Within r2SCAN+rVV10, magnesium-doped monoclinic HfO<sub>2</sub>, S.G. P21/c, 3.12% cation-site doping, O-site vacancies 1.56% compensating and 1.56% uncompensated (fully relaxed, single Hf<sub>31</sub>MgO<sub>62</sub> SQS) is found to have a monoclinic angle of 99.3 degrees and a volume per cation site of 34.14 Å³.